Task: estimate the B2GP-PLYP-D3(BJ)//ωB97X-D3(BJ) result for the process e⁻ + MoF5(NH2) → MoF5 + NH2⁻ (dissociative attachment, gas phase) (remark: not checked against measurements).
Answer: thermochemical threshold energy at 0 K 1.68 eV

Q: What does B2GP-PLYP-D3(BJ)//ωB97X-D3(BJ) give for the loss of Br⁻ from GaHBr2 on gas-phase electron attachment to leave neutral GaHBr (remark: not checked against measurements)?
A: The thermochemical threshold energy at 0 K is 0.49 eV.

Q: What does B2GP-PLYP-D3(BJ)//ωB97X-D3(BJ) give for the gas-phase reaction e + MnCl(CO)5 → Mn(CO)5 + Cl⁺ + 2e (remark: not checked against measurements; the double hybrid and the other functionals disagree)?
A: The thermochemical threshold energy at 0 K is 15.37 eV.

Q: What does ωB97M-V//ωB97X-D3(BJ) give for the gas-phase EI fragmentation pathway Co(CO)2(NO)(N2) + e⁻ → [Co(CO)2(N2)]⁺ + NO + 2e⁻ (remark: not checked against measurements; spin-contaminated)?
A: The thermochemical threshold energy at 0 K is 8.14 eV.

Q: What does PBE0-D3(BJ)//ωB97X-D3(BJ) give for the gas-phase dissociative ionization e⁻ + RhCp(C2H4)(CO) → RhCp(CO) + C2H4⁺ + 2 e⁻ (remark: not checked against measurements; a ground state's spin is unsure)?
A: The thermochemical threshold energy at 0 K is 12.28 eV.

Q: What does ωB97M-V//ωB97X-D3(BJ) give for the gas-phase dissociative electron attachment e⁻ + Se(OH)(OiPr) → Se(OiPr) + OH⁻ (remark: not checked against measurements)?
A: The thermochemical threshold energy at 0 K is 1.12 eV.

Q: What does r2SCAN-D4//ωB97X-D3(BJ) give for the gas-phase dissociative ionization e⁻ + GaMe(NMe2)2 → GaMe(NMe2)⁺ + NMe2 + 2 e⁻ (remark: not checked against measurements)?
A: The thermochemical threshold energy at 0 K is 9.11 eV.

Q: What does r2SCAN-D4//ωB97X-D3(BJ) give for the gas-phase dissociative electron attachment e⁻ + MoCpH(CO)2 → MoCp(CO)2⁻ + H (remark: not checked against measurements; a ground state's spin is unsure)?
A: The thermochemical threshold energy at 0 K is 1.03 eV.

Task: estimate the CCSD(T)//ωB97X-D3(BJ) result for the gas-phase ion-pair formation e⁻ + SnH3(SH) → SnH2(SH)⁺ + H⁻ + e⁻ (remark: not checked against measurements).
Answer: thermochemical threshold energy at 0 K 9.69 eV

Q: What does r2SCAN-D4//ωB97X-D3(BJ) give for gas-phase negative ion formation via e⁻ + ZrOBr2 → ZrOBr⁻ + Br (remark: not checked against measurements)?
A: The thermochemical threshold energy at 0 K is 2.91 eV.

Q: What does r2SCAN-D4//ωB97X-D3(BJ) give for the gas-phase dissociative ionization e⁻ + GaCl3(PMe3) → GaCl2(PMe3)⁺ + Cl + 2 e⁻ (remark: not checked against measurements)?
A: The thermochemical threshold energy at 0 K is 10.46 eV.

Task: estimate the PBE0-D3(BJ)//ωB97X-D3(BJ) result for the gas-phase dissociative electron attachment e⁻ + GeH3(SMe) → GeH3 + SMe⁻ (remark: not checked against measurements).
Answer: thermochemical threshold energy at 0 K 1.40 eV